Relaxed structures from a DFT study of a Ga vacancy near the interface of pseudomorphic Al0.25Ga0.75N on GaN(0001)

They can include metastable forms and reference structures, such as a clean host or a free molecule. Learned potentials proposed many of the starting structures, and made any amorphous part.

A periodic cell (Al20Ga139N160, charge -1), relaxed in r2SCAN:
319
Lattice="12.7344 0 0 0 11.0283 0 0 0 25.7721" pbc="T T T"
N 3.198 1.846 0.649
N 0.012 1.844 0.712
N 6.376 1.847 0.705
N 9.558 1.84 0.665
N 1.606 4.597 0.704
N 4.789 4.599 0.704
N 7.966 4.598 0.708
N 11.157 4.598 0.717
N 0.013 7.356 0.669
N 3.196 7.359 0.703
N 6.372 7.359 0.662
N 9.56 7.36 0.718
N 1.605 10.114 0.707
N 4.782 10.119 0.702
N 7.967 10.116 0.71
N 11.151 10.112 0.716
Ga 1.611 0.928 1.336
Ga 4.779 0.929 1.337
Ga 7.97 0.928 1.343
Ga 11.146 0.927 1.341
Ga 3.196 3.673 1.338
Ga 9.559 3.673 1.339
Ga 1.599 6.439 1.338
Ga 4.788 6.44 1.339
Ga 7.959 6.441 1.339
Ga 11.157 6.441 1.343
Ga 0.01 9.189 1.34
Ga 3.194 9.195 1.347
Ga 6.372 9.191 1.338
Ga 0.013 3.681 1.351
Ga 6.376 3.681 1.352
Ga 9.557 9.196 1.354
N 1.594 0.919 3.291
N 4.771 0.92 3.292
N 7.955 0.919 3.295
N 11.136 0.919 3.294
N 3.183 3.67 3.292
N 6.363 3.673 3.3
N 9.546 3.671 3.293
N 12.733 3.675 3.3
N 1.589 6.431 3.292
N 4.774 6.43 3.292
N 7.952 6.431 3.292
N 11.14 6.432 3.295
N 3.182 9.187 3.298
N 6.363 9.186 3.292
N 9.545 9.189 3.302
N 12.732 9.186 3.292
Ga 3.181 1.836 3.946
Ga 6.363 1.836 3.943
Ga 9.544 1.836 3.946
Ga 12.73 1.834 3.935
Ga 1.591 4.591 3.939
Ga 4.772 4.591 3.942
Ga 7.954 4.592 3.941
Ga 11.136 4.591 3.938
Ga 3.181 7.347 3.938
Ga 6.362 7.348 3.943
Ga 9.544 7.348 3.939
Ga 12.73 7.349 3.939
Ga 1.587 10.107 3.935
Ga 4.772 10.109 3.938
Ga 7.953 10.108 3.94
Ga 11.138 10.107 3.938
N 3.17 1.83 5.898
N 6.351 1.831 5.893
N 9.531 1.829 5.896
N 12.717 1.827 5.885
N 1.578 4.583 5.891
N 4.762 4.583 5.892
N 7.94 4.583 5.889
N 11.122 4.583 5.887
N 3.17 7.34 5.889
N 6.351 7.339 5.893
N 9.531 7.34 5.888
N 12.717 7.342 5.886
N 1.575 10.1 5.885
N 4.76 10.104 5.889
N 7.942 10.103 5.89
N 11.125 10.099 5.887
Ga 1.571 0.909 6.531
Ga 4.765 0.912 6.545
Ga 7.937 0.91 6.548
Ga 11.123 0.908 6.535
Ga 3.171 3.67 6.545
Ga 9.528 3.668 6.545
Ga 12.713 3.665 6.533
Ga 1.573 6.423 6.531
Ga 4.759 6.417 6.544
Ga 7.942 6.416 6.545
Ga 11.123 6.421 6.534
Ga 3.166 9.18 6.529
Ga 6.351 9.178 6.532
Ga 9.532 9.178 6.536
Ga 12.714 9.179 6.533
Ga 6.352 3.666 6.551
N 1.557 0.902 8.478
N 4.756 0.907 8.498
N 7.921 0.904 8.499
N 11.112 0.9 8.48
N 3.162 3.666 8.498
N 6.34 3.66 8.5
N 9.512 3.663 8.49
N 12.699 3.658 8.48
N 1.558 6.418 8.477
N 4.746 6.405 8.494
N 7.931 6.404 8.489
N 11.111 6.415 8.476
N 3.153 9.174 8.478
N 6.341 9.169 8.476
N 9.521 9.169 8.483
N 12.702 9.173 8.481
Ga 3.149 1.819 9.116
Ga 9.521 1.825 9.136
Ga 12.697 1.822 9.132
Ga 1.553 4.58 9.123
Ga 11.102 4.579 9.14
Ga 3.151 7.331 9.12
Ga 6.345 7.33 9.132
Ga 9.518 7.326 9.14
Ga 12.696 7.332 9.128
Ga 1.557 10.091 9.122
Ga 4.752 10.086 9.12
Ga 7.929 10.086 9.132
Ga 11.108 10.092 9.134
Ga 6.342 1.837 9.176
Ga 4.762 4.57 9.174
Ga 7.924 4.574 9.184
N 3.13 1.81 11.058
N 6.331 1.838 11.143
N 9.512 1.813 11.065
N 12.684 1.817 11.081
N 1.537 4.577 11.068
N 4.757 4.559 11.142
N 7.91 4.566 11.127
N 11.09 4.577 11.074
N 3.132 7.327 11.066
N 6.329 7.326 11.061
N 9.514 7.316 11.074
N 12.687 7.328 11.074
N 1.543 10.088 11.072
N 4.739 10.076 11.064
N 7.92 10.07 11.079
N 11.102 10.085 11.082
Ga 1.537 0.898 11.714
Ga 4.719 0.886 11.691
Ga 7.943 0.882 11.708
Ga 11.086 0.898 11.736
Ga 3.121 3.647 11.692
Ga 12.666 3.661 11.725
Ga 1.54 6.411 11.715
Ga 4.741 6.43 11.701
Ga 11.091 6.401 11.74
Ga 6.33 9.148 11.728
Ga 9.513 9.141 11.728
Ga 3.138 9.168 11.696
Ga 12.687 9.161 11.721
Ga 9.499 3.654 11.812
Ga 7.92 6.398 11.809
Ga 6.374 3.678 11.913
N 4.632 0.856 13.635
N 3.049 3.603 13.636
N 3.111 9.162 13.64
N 1.555 0.908 13.672
N 7.97 0.86 13.658
N 11.075 0.872 13.694
N 9.595 3.525 13.672
N 12.67 3.66 13.669
N 1.502 6.427 13.675
N 11.123 6.415 13.699
N 4.734 6.467 13.652
N 7.863 6.551 13.668
N 6.293 9.144 13.685
N 9.534 9.146 13.673
N 12.695 9.114 13.68
N 6.188 3.571 13.899
Ga 6.299 1.655 14.177
Al 3.115 1.81 14.247
Ga 4.586 4.623 14.177
Al 9.511 1.831 14.272
Ga 12.665 1.824 14.282
Ga 11.009 4.543 14.301
Ga 1.496 4.573 14.282
Ga 3.114 7.34 14.279
Al 6.348 7.312 14.268
Ga 9.453 7.265 14.3
Al 12.669 7.315 14.281
Ga 7.93 10.037 14.276
Ga 1.533 10.087 14.283
Ga 4.704 10.058 14.278
Ga 11.103 10.066 14.293
Al 6.279 3.624 15.879
N 3.143 1.821 16.145
N 6.325 1.758 16.146
N 4.682 4.594 16.146
N 9.509 1.815 16.191
N 1.492 4.563 16.247
N 6.331 7.316 16.186
N 12.682 7.325 16.185
N 3.132 7.381 16.242
N 7.964 10.044 16.245
N 1.585 10.077 16.248
N 4.704 10.061 16.242
N 12.691 1.856 16.253
N 11.056 4.539 16.297
N 9.466 7.3 16.296
N 11.074 10.052 16.261
Ga 1.563 0.913 16.832
Ga 4.736 0.905 16.8
Ga 7.932 0.886 16.803
Ga 11.103 0.892 16.846
Ga 3.138 3.656 16.8
Al 12.67 3.66 16.844
Ga 1.545 6.421 16.839
Ga 4.738 6.42 16.803
Al 9.514 9.137 16.846
Al 3.149 9.179 16.839
Ga 6.336 9.161 16.833
Ga 12.704 9.161 16.849
Ga 11.095 6.401 16.865
Ga 9.461 3.595 16.961
Ga 7.85 6.391 16.958
N 7.507 4.331 17.068
N 6.679 3.855 18.513
N 0.049 3.681 18.742
N 3.2 9.213 18.736
N 9.571 9.21 18.745
N 8.044 0.943 18.774
N 11.141 0.94 18.814
N 1.657 0.953 18.797
N 4.793 0.99 18.765
N 3.256 3.66 18.765
N 1.58 6.461 18.805
N 4.835 6.497 18.771
N 11.198 6.461 18.833
N 0.018 9.157 18.814
N 6.377 9.178 18.803
N 9.643 3.638 18.903
N 7.968 6.526 18.901
Ga 6.457 1.901 19.262
Ga 4.877 4.642 19.262
Al 9.596 1.835 19.431
Ga 0.03 1.851 19.405
Al 3.224 1.863 19.375
Ga 1.639 4.602 19.391
Ga 11.223 4.605 19.438
Al 0.023 7.36 19.412
Ga 3.202 7.376 19.393
Al 6.385 7.393 19.426
Ga 9.597 7.402 19.439
Ga 1.613 10.122 19.402
Ga 4.793 10.143 19.387
Ga 7.981 10.119 19.398
Ga 11.159 10.115 19.409
Ga 8.113 4.681 19.497
N 9.586 1.844 21.317
N 3.215 1.857 21.268
N 6.41 1.933 21.267
N 4.881 4.586 21.266
N 0.031 7.365 21.305
N 6.389 7.38 21.312
N 0.032 1.889 21.369
N 1.605 4.588 21.355
N 7.984 4.608 21.418
N 11.225 4.595 21.397
N 3.215 7.405 21.356
N 9.589 7.416 21.398
N 1.65 10.106 21.364
N 4.768 10.122 21.35
N 8.013 10.111 21.363
N 11.137 10.103 21.374
Ga 7.984 0.948 21.947
Ga 4.812 0.961 21.922
Ga 3.242 3.689 21.923
Al 6.412 3.701 21.95
Ga 4.812 6.442 21.943
Ga 1.633 0.939 21.96
Ga 11.172 0.931 21.979
Al 0.047 3.687 21.976
Ga 9.606 3.676 21.991
Ga 1.618 6.449 21.964
Ga 7.982 6.478 21.99
Ga 11.183 6.455 21.988
Ga 0.027 9.196 21.972
Al 3.212 9.21 21.959
Ga 6.385 9.211 21.969
Al 9.575 9.216 21.982
N 6.389 3.688 23.845
N 11.132 0.95 23.935
N 1.654 0.951 23.919
N 4.771 0.959 23.892
N 8.007 0.957 23.911
N 9.579 3.645 23.942
N 0.031 3.685 23.869
N 3.219 3.651 23.893
N 1.58 6.464 23.923
N 4.831 6.456 23.907
N 7.944 6.471 23.941
N 11.199 6.466 23.943
N 0.021 9.161 23.931
N 3.207 9.202 23.854
N 6.383 9.165 23.925
N 9.568 9.209 23.874
Al 9.569 1.845 24.54
Ga 0.026 1.851 24.533
Al 3.212 1.853 24.518
Ga 6.386 1.858 24.525
Ga 1.621 4.602 24.522
Ga 4.803 4.603 24.524
Ga 7.977 4.604 24.527
Ga 11.175 4.603 24.539
Al 0.024 7.362 24.544
Ga 3.207 7.366 24.521
Al 6.381 7.365 24.536
Ga 9.571 7.372 24.54
Ga 1.618 10.119 24.526
Ga 4.79 10.128 24.519
Ga 7.976 10.124 24.53
Ga 11.16 10.118 24.538

A periodic cell (Al20Ga139N160, charge +1), relaxed in r2SCAN:
319
Lattice="12.7344 0 0 0 11.0283 0 0 0 25.7721" pbc="T T T"
N -0.001 1.841 0.712
N 3.183 1.839 0.666
N 6.367 1.841 0.712
N 9.549 1.84 0.667
N 1.59 4.595 0.712
N 4.777 4.595 0.712
N 7.957 4.595 0.713
N 11.143 4.595 0.713
N -0.001 7.353 0.667
N 3.184 7.355 0.712
N 6.367 7.353 0.667
N 9.549 7.355 0.713
N 1.593 10.109 0.712
N 4.774 10.11 0.712
N 7.96 10.11 0.713
N 11.139 10.11 0.713
Ga 1.596 0.923 1.342
Ga 4.769 0.923 1.343
Ga 7.963 0.923 1.344
Ga 11.136 0.923 1.343
Ga 3.183 3.671 1.343
Ga 9.55 3.671 1.344
Ga 1.586 6.437 1.342
Ga 4.78 6.437 1.343
Ga 7.953 6.437 1.344
Ga 11.146 6.437 1.344
Ga 6.366 9.185 1.343
Ga 12.733 9.185 1.342
Ga 6.366 3.677 1.356
Ga 12.733 3.677 1.354
Ga 3.183 9.191 1.353
Ga 9.549 9.191 1.355
N 1.589 0.92 3.296
N 4.77 0.919 3.297
N 7.957 0.919 3.298
N 11.135 0.92 3.297
N 3.179 3.674 3.297
N 6.363 3.675 3.305
N 9.546 3.673 3.297
N 12.729 3.676 3.304
N 1.586 6.434 3.296
N 4.774 6.433 3.297
N 7.953 6.433 3.297
N 11.139 6.433 3.297
N 3.18 9.189 3.303
N 6.364 9.187 3.298
N 9.546 9.189 3.305
N 12.729 9.188 3.296
Ga 3.179 1.837 3.938
Ga 6.363 1.836 3.937
Ga 9.546 1.838 3.942
Ga 12.729 1.837 3.935
Ga 1.587 4.594 3.935
Ga 4.771 4.595 3.937
Ga 7.955 4.595 3.938
Ga 11.136 4.595 3.938
Ga 3.18 7.35 3.935
Ga 9.545 7.35 3.939
Ga 6.364 7.35 3.942
Ga 12.729 7.351 3.938
Ga 1.586 10.109 3.933
Ga 4.772 10.108 3.936
Ga 7.954 10.109 3.938
Ga 11.138 10.109 3.936
N 3.176 1.835 5.893
N 6.361 1.836 5.894
N 9.542 1.839 5.897
N 12.725 1.836 5.89
N 1.583 4.592 5.891
N 4.769 4.592 5.893
N 7.951 4.592 5.893
N 11.131 4.592 5.894
N 3.178 7.348 5.891
N 6.363 7.347 5.897
N 9.541 7.348 5.895
N 12.726 7.349 5.892
N 1.584 10.106 5.888
N 4.77 10.106 5.891
N 7.952 10.108 5.894
N 11.134 10.107 5.892
Ga 1.581 0.916 6.523
Ga 4.769 0.916 6.526
Ga 7.951 0.917 6.532
Ga 11.133 0.917 6.529
Ga 3.175 3.674 6.526
Ga 6.361 3.674 6.529
Ga 9.539 3.676 6.537
Ga 12.723 3.674 6.528
Ga 1.584 6.431 6.524
Ga 4.769 6.429 6.53
Ga 7.953 6.426 6.537
Ga 11.133 6.43 6.531
Ga 3.176 9.187 6.523
Ga 6.361 9.186 6.529
Ga 9.543 9.186 6.53
Ga 12.726 9.188 6.525
N 1.578 0.915 8.479
N 4.766 0.914 8.485
N 7.947 0.917 8.492
N 11.128 0.917 8.485
N 3.172 3.673 8.484
N 6.356 3.672 8.491
N 9.53 3.678 8.497
N 12.717 3.674 8.486
N 1.582 6.43 8.48
N 4.769 6.426 8.489
N 7.95 6.417 8.497
N 11.131 6.429 8.486
N 3.174 9.185 8.482
N 6.36 9.182 8.485
N 9.539 9.183 8.489
N 12.723 9.187 8.48
Ga 3.169 1.832 9.106
Ga 6.355 1.836 9.118
Ga 9.54 1.841 9.127
Ga 12.721 1.834 9.116
Ga 1.577 4.593 9.111
Ga 4.766 4.587 9.116
Ga 11.123 4.593 9.129
Ga 3.175 7.345 9.113
Ga 6.364 7.344 9.125
Ga 9.538 7.343 9.129
Ga 12.723 7.349 9.111
Ga 1.581 10.105 9.111
Ga 4.768 10.102 9.112
Ga 7.949 10.105 9.119
Ga 11.132 10.106 9.117
Ga 7.939 4.585 9.153
N 3.166 1.83 11.061
N 6.347 1.83 11.09
N 9.536 1.845 11.08
N 12.72 1.833 11.075
N 1.576 4.594 11.07
N 4.757 4.583 11.088
N 7.913 4.572 11.137
N 11.114 4.594 11.086
N 3.178 7.341 11.073
N 6.366 7.341 11.078
N 9.535 7.337 11.086
N 12.727 7.349 11.067
N 1.582 10.104 11.071
N 4.769 10.1 11.07
N 7.947 10.108 11.08
N 11.134 10.107 11.075
Ga 1.575 0.913 11.701
Ga 4.748 0.905 11.695
Ga 7.954 0.918 11.703
Ga 11.125 0.92 11.708
Ga 3.155 3.663 11.695
Ga 12.712 3.676 11.697
Ga 1.581 6.431 11.701
Ga 4.774 6.431 11.7
Ga 11.135 6.433 11.709
Ga 3.174 9.182 11.69
Ga 6.36 9.178 11.706
Ga 9.541 9.182 11.699
Ga 12.725 9.185 11.702
Ga 6.325 3.653 11.76
Ga 9.518 3.682 11.775
Ga 7.949 6.408 11.774
N 0.014 3.683 13.649
N 3.187 9.176 13.644
N 1.611 0.929 13.666
N 4.724 0.938 13.659
N 11.108 0.93 13.674
N 7.958 0.975 13.671
N 3.179 3.63 13.658
N 9.631 3.604 13.694
N 4.827 6.408 13.667
N 1.568 6.452 13.666
N 7.937 6.549 13.689
N 11.185 6.464 13.676
N 0.003 9.153 13.667
N 6.351 9.163 13.672
N 9.55 9.216 13.652
Ga 6.326 1.922 14.201
Ga 4.835 4.519 14.2
Al 3.165 1.832 14.255
Al 9.546 1.846 14.259
Ga 12.725 1.844 14.27
Ga 1.599 4.602 14.269
Ga 11.137 4.608 14.263
Ga 3.195 7.332 14.272
Al 6.374 7.349 14.257
Al 0.009 7.356 14.265
Ga 9.553 7.354 14.261
Ga 1.593 10.102 14.274
Ga 4.769 10.112 14.268
Ga 7.944 10.122 14.268
Ga 11.149 10.11 14.27
N 7.876 4.543 14.789
N 7.978 4.599 15.993
N 3.184 1.842 16.153
N 9.554 1.831 16.166
N 0.005 1.883 16.237
N 6.37 1.888 16.188
N 1.579 4.59 16.232
N 4.826 4.577 16.186
N 11.204 4.598 16.24
N 0.013 7.357 16.165
N 3.197 7.388 16.233
N 6.363 7.362 16.163
N 9.581 7.409 16.239
N 1.63 10.093 16.236
N 4.743 10.098 16.231
N 7.992 10.1 16.235
N 11.128 10.096 16.237
Ga 1.6 0.921 16.839
Ga 4.756 0.918 16.823
Ga 7.962 0.925 16.831
Ga 11.166 0.907 16.844
Al 0.038 3.681 16.835
Ga 3.178 3.669 16.823
Ga 1.598 6.445 16.843
Ga 4.78 6.436 16.831
Ga 0.014 9.186 16.845
Al 3.186 9.191 16.835
Ga 6.359 9.216 16.841
Al 9.57 9.224 16.835
Al 6.239 3.602 16.858
Ga 9.743 3.578 16.879
Ga 11.175 6.454 16.854
Ga 7.969 6.651 16.879
N 0.01 3.682 18.726
N 6.39 3.689 18.698
N 3.191 9.195 18.726
N 9.556 9.198 18.726
N 1.633 0.944 18.794
N 4.755 0.949 18.78
N 7.993 0.945 18.785
N 11.115 0.945 18.797
N 3.201 3.645 18.781
N 9.556 3.647 18.781
N 1.568 6.457 18.798
N 4.816 6.451 18.785
N 7.935 6.453 18.78
N 11.186 6.46 18.804
N 0.007 9.158 18.8
N 6.373 9.156 18.794
Ga 0.011 1.849 19.41
Al 3.191 1.843 19.399
Ga 6.375 1.839 19.411
Al 9.554 1.829 19.409
Ga 1.599 4.599 19.407
Ga 4.781 4.604 19.411
Ga 7.965 4.599 19.407
Ga 11.174 4.607 19.419
Al 0.014 7.362 19.412
Ga 3.189 7.366 19.407
Al 6.359 7.36 19.408
Ga 9.575 7.374 19.419
Ga 1.605 10.112 19.409
Ga 4.772 10.113 19.406
Ga 7.969 10.11 19.408
Ga 11.147 10.111 19.413
N 3.191 1.843 21.285
N 9.554 1.845 21.287
N 7.932 4.581 21.347
N 0.006 7.356 21.296
N 6.374 7.355 21.286
N 0.005 1.88 21.361
N 6.373 1.885 21.354
N 1.567 4.579 21.359
N 4.818 4.579 21.355
N 11.18 4.579 21.362
N 3.192 7.394 21.359
N 9.554 7.394 21.362
N 1.631 10.095 21.362
N 4.748 10.097 21.358
N 7.996 10.097 21.359
N 11.114 10.095 21.363
Ga 1.605 0.927 21.973
Ga 4.771 0.928 21.973
Ga 7.97 0.927 21.976
Ga 11.142 0.927 21.975
Al 0.008 3.678 21.975
Ga 3.189 3.67 21.974
Al 6.373 3.681 21.974
Ga 9.557 3.671 21.977
Ga 1.592 6.441 21.975
Ga 4.787 6.441 21.975
Ga 7.956 6.443 21.977
Ga 11.157 6.443 21.979
Ga 0.006 9.188 21.977
Al 3.188 9.195 21.973
Ga 6.371 9.188 21.973
Al 9.555 9.197 21.976
N 1.63 0.943 23.924
N 4.744 0.943 23.923
N 7.995 0.942 23.924
N 11.109 0.943 23.925
N 3.188 3.639 23.923
N 9.552 3.639 23.924
N 0.002 3.68 23.862
N 6.371 3.68 23.859
N 1.56 6.456 23.925
N 4.813 6.455 23.924
N 7.926 6.455 23.924
N 11.179 6.456 23.927
N 0.002 9.153 23.927
N 3.187 9.193 23.861
N 6.369 9.152 23.923
N 9.552 9.193 23.863
Ga 0.002 1.845 24.536
Al 3.186 1.841 24.544
Ga 6.369 1.846 24.537
Al 9.552 1.84 24.545
Ga 1.591 4.595 24.536
Ga 4.782 4.595 24.537
Ga 7.957 4.595 24.539
Ga 11.149 4.595 24.537
Al 0.003 7.355 24.544
Ga 3.186 7.36 24.536
Al 6.369 7.355 24.544
Ga 9.553 7.36 24.538
Ga 1.599 10.11 24.535
Ga 4.774 10.11 24.535
Ga 7.964 10.109 24.537
Ga 11.14 10.11 24.537

A periodic cell (Al20Ga139N160, charge +1), relaxed in r2SCAN:
319
Lattice="12.7344 0 0 0 11.0283 0 0 0 25.7721" pbc="T T T"
N 3.184 1.839 0.664
N 6.367 1.841 0.711
N 9.549 1.839 0.666
N 12.733 1.841 0.711
N 1.59 4.594 0.711
N 4.777 4.595 0.711
N 7.956 4.595 0.712
N 11.142 4.595 0.712
N 3.184 7.354 0.712
N 6.367 7.353 0.666
N 9.549 7.354 0.713
N 12.733 7.352 0.668
N 1.593 10.109 0.713
N 4.774 10.109 0.712
N 7.959 10.11 0.712
N 11.139 10.11 0.713
Ga 1.596 0.922 1.338
Ga 4.769 0.922 1.34
Ga 7.963 0.922 1.342
Ga 11.135 0.922 1.341
Ga 3.183 3.67 1.34
Ga 9.549 3.67 1.342
Ga 1.586 6.436 1.34
Ga 4.78 6.436 1.342
Ga 7.952 6.436 1.342
Ga 11.146 6.436 1.342
Ga 6.367 9.184 1.341
Ga 12.732 9.184 1.34
Ga 6.366 3.676 1.353
Ga 12.733 3.676 1.352
Ga 3.183 9.19 1.352
Ga 9.549 9.19 1.353
N 1.589 0.911 3.295
N 4.77 0.91 3.297
N 7.956 0.909 3.3
N 11.134 0.91 3.298
N 3.18 3.665 3.297
N 6.363 3.667 3.306
N 9.545 3.665 3.299
N 12.728 3.668 3.304
N 1.586 6.425 3.298
N 4.775 6.425 3.299
N 7.952 6.424 3.299
N 11.138 6.425 3.299
N 3.18 9.18 3.305
N 6.364 9.177 3.3
N 9.545 9.179 3.307
N 12.729 9.178 3.297
Ga 3.179 1.828 3.937
Ga 6.363 1.827 3.936
Ga 9.545 1.829 3.941
Ga 12.729 1.827 3.932
Ga 1.588 4.585 3.934
Ga 4.771 4.586 3.937
Ga 7.955 4.585 3.938
Ga 11.135 4.586 3.938
Ga 3.181 7.34 3.936
Ga 6.364 7.34 3.944
Ga 9.544 7.34 3.94
Ga 12.729 7.342 3.939
Ga 1.586 10.099 3.932
Ga 4.773 10.098 3.936
Ga 7.954 10.098 3.94
Ga 11.137 10.098 3.936
N 3.177 1.819 5.893
N 6.36 1.818 5.894
N 9.541 1.821 5.899
N 12.724 1.818 5.889
N 1.584 4.576 5.892
N 4.769 4.577 5.897
N 7.95 4.576 5.897
N 11.13 4.578 5.898
N 3.18 7.33 5.896
N 6.364 7.328 5.904
N 9.538 7.329 5.901
N 12.724 7.332 5.896
N 1.584 10.089 5.89
N 4.772 10.087 5.896
N 7.952 10.087 5.901
N 11.131 10.087 5.895
Ga 1.581 0.899 6.522
Ga 4.768 0.897 6.526
Ga 7.95 0.898 6.53
Ga 11.133 0.898 6.526
Ga 3.176 3.657 6.526
Ga 6.36 3.655 6.53
Ga 9.538 3.658 6.538
Ga 12.724 3.656 6.524
Ga 1.584 6.414 6.525
Ga 4.771 6.412 6.537
Ga 7.952 6.405 6.545
Ga 11.131 6.415 6.536
Ga 3.176 9.17 6.525
Ga 6.361 9.165 6.536
Ga 9.542 9.164 6.538
Ga 12.726 9.171 6.526
N 1.577 0.892 8.479
N 4.765 0.887 8.485
N 7.945 0.889 8.49
N 11.129 0.888 8.483
N 6.355 3.644 8.493
N 12.719 3.65 8.483
N 3.175 3.651 8.486
N 9.529 3.652 8.5
N 1.581 6.409 8.483
N 4.774 6.403 8.505
N 7.949 6.384 8.515
N 11.124 6.411 8.498
N 6.361 9.148 8.501
N 9.538 9.148 8.505
N 3.174 9.161 8.486
N 12.723 9.165 8.484
Ga 3.169 1.808 9.106
Ga 6.353 1.809 9.119
Ga 9.541 1.81 9.118
Ga 12.72 1.81 9.114
Ga 1.578 4.569 9.11
Ga 4.768 4.559 9.127
Ga 11.127 4.569 9.124
Ga 3.174 7.322 9.116
Ga 6.369 7.312 9.144
Ga 9.53 7.31 9.149
Ga 12.723 7.327 9.116
Ga 1.58 10.083 9.113
Ga 4.768 10.075 9.115
Ga 7.949 10.081 9.124
Ga 11.132 10.08 9.121
Ga 7.935 4.546 9.159
N 3.167 1.802 11.059
N 6.344 1.793 11.083
N 9.538 1.804 11.064
N 12.717 1.806 11.073
N 1.577 4.57 11.066
N 4.761 4.554 11.095
N 11.123 4.573 11.074
N 3.181 7.315 11.078
N 6.388 7.293 11.13
N 9.505 7.285 11.143
N 12.722 7.325 11.073
N 1.581 10.079 11.073
N 4.774 10.061 11.076
N 7.947 10.075 11.085
N 11.126 10.069 11.082
N 7.906 4.509 11.155
Ga 1.574 0.89 11.703
Ga 4.748 0.872 11.695
Ga 7.954 0.892 11.698
Ga 11.123 0.89 11.71
Ga 3.154 3.637 11.694
Ga 12.716 3.65 11.696
Ga 1.58 6.405 11.703
Ga 4.766 6.396 11.711
Ga 11.14 6.4 11.72
Ga 6.367 9.15 11.715
Ga 3.173 9.157 11.697
Ga 9.534 9.151 11.711
Ga 12.725 9.161 11.71
Ga 6.307 3.597 11.814
Ga 9.545 3.634 11.764
Ga 7.941 6.313 11.774
N 0.024 3.667 13.643
N 3.192 9.158 13.648
N 1.61 0.913 13.663
N 4.726 0.906 13.654
N 11.099 0.902 13.671
N 7.959 0.954 13.659
N 3.174 3.611 13.652
N 9.663 3.585 13.651
N 1.568 6.435 13.666
N 4.835 6.389 13.675
N 11.181 6.447 13.684
N 0 9.137 13.672
N 6.384 9.107 13.68
N 9.524 9.159 13.665
N 7.95 6.234 13.962
Ga 6.325 1.918 14.184
Al 9.541 1.854 14.247
Ga 4.821 4.494 14.205
Al 3.166 1.814 14.254
Ga 12.721 1.829 14.269
Ga 1.6 4.583 14.278
Ga 11.142 4.577 14.26
Al 0.017 7.344 14.276
Ga 3.187 7.32 14.283
Al 6.317 7.343 14.338
Ga 1.593 10.092 14.281
Ga 4.777 10.092 14.28
Ga 7.946 10.121 14.291
Ga 11.144 10.095 14.284
Ga 9.623 7.358 14.365
N 7.811 4.959 14.547
N 7.896 4.855 15.91
N 3.183 1.854 16.146
N 9.543 1.869 16.149
N 0.004 1.895 16.23
N 6.379 1.932 16.161
N 1.576 4.597 16.235
N 4.822 4.595 16.175
N 11.193 4.618 16.23
N 0.017 7.371 16.169
N 3.195 7.402 16.235
N 6.35 7.412 16.2
N 1.63 10.104 16.237
N 4.747 10.125 16.233
N 7.993 10.125 16.243
N 11.125 10.124 16.241
N 9.604 7.459 16.287
Ga 1.6 0.936 16.838
Ga 11.153 0.947 16.84
Ga 4.772 0.96 16.814
Ga 7.957 0.96 16.818
Al 0.023 3.693 16.834
Ga 3.192 3.681 16.821
Al 6.356 3.707 16.752
Ga 9.643 3.665 16.794
Ga 1.599 6.453 16.849
Ga 4.778 6.45 16.843
Al 3.19 9.21 16.839
Ga 11.183 6.468 16.871
Ga 7.978 6.6 16.858
Ga 0.011 9.204 16.851
Ga 6.36 9.244 16.864
Al 9.57 9.258 16.864
N 6.407 3.726 18.64
N 0.008 3.7 18.722
N 9.54 3.681 18.733
N 3.194 9.214 18.728
N 9.556 9.229 18.745
N 1.633 0.961 18.792
N 4.759 0.975 18.771
N 7.991 0.972 18.772
N 11.113 0.97 18.791
N 3.203 3.663 18.777
N 1.569 6.475 18.8
N 4.817 6.472 18.789
N 7.937 6.488 18.783
N 11.188 6.48 18.813
N 0.006 9.177 18.803
N 6.373 9.185 18.807
Ga 0.01 1.868 19.405
Al 3.193 1.863 19.392
Ga 6.379 1.886 19.38
Al 9.549 1.867 19.383
Ga 1.6 4.614 19.403
Ga 4.799 4.614 19.385
Ga 7.962 4.631 19.395
Ga 11.16 4.619 19.4
Al 0.015 7.379 19.417
Ga 3.192 7.383 19.41
Al 6.367 7.383 19.404
Ga 9.568 7.397 19.417
Ga 1.607 10.129 19.409
Ga 4.774 10.141 19.407
Ga 7.968 10.143 19.414
Ga 11.148 10.138 19.417
N 3.191 1.857 21.28
N 6.373 1.906 21.336
N 9.554 1.866 21.27
N 4.822 4.591 21.34
N 7.932 4.598 21.341
N 0.008 7.371 21.299
N 6.374 7.372 21.287
N 0.006 1.894 21.358
N 1.567 4.593 21.356
N 11.177 4.591 21.35
N 3.192 7.408 21.361
N 9.555 7.412 21.364
N 1.631 10.108 21.362
N 4.747 10.115 21.358
N 7.996 10.117 21.363
N 11.115 10.113 21.366
Ga 1.606 0.941 21.969
Ga 4.776 0.947 21.965
Ga 11.138 0.947 21.968
Ga 7.969 0.95 21.964
Al 0.006 3.692 21.967
Ga 3.193 3.685 21.964
Al 6.374 3.696 21.966
Ga 9.554 3.688 21.97
Ga 1.593 6.453 21.974
Ga 4.79 6.452 21.967
Ga 7.957 6.458 21.972
Ga 11.155 6.454 21.972
Ga 0.006 9.202 21.977
Al 3.19 9.209 21.972
Ga 6.371 9.204 21.971
Al 9.555 9.213 21.974
N 1.63 0.95 23.923
N 4.746 0.952 23.919
N 7.995 0.953 23.918
N 11.107 0.952 23.921
N 3.189 3.646 23.918
N 9.551 3.647 23.92
N 0.002 3.688 23.858
N 6.371 3.688 23.855
N 1.561 6.463 23.926
N 4.814 6.461 23.92
N 7.926 6.462 23.922
N 11.179 6.462 23.924
N 0.002 9.161 23.928
N 3.187 9.2 23.862
N 6.369 9.16 23.923
N 9.552 9.201 23.863
Al 3.187 1.848 24.538
Al 9.551 1.849 24.541
Ga 0.002 1.853 24.531
Ga 6.37 1.854 24.532
Ga 1.591 4.601 24.531
Ga 4.782 4.602 24.532
Ga 7.957 4.603 24.535
Ga 11.149 4.602 24.533
Al 0.002 7.361 24.542
Ga 3.187 7.366 24.533
Al 6.369 7.361 24.541
Ga 9.553 7.367 24.534
Ga 1.599 10.117 24.534
Ga 4.774 10.118 24.532
Ga 7.964 10.119 24.532
Ga 11.14 10.118 24.534
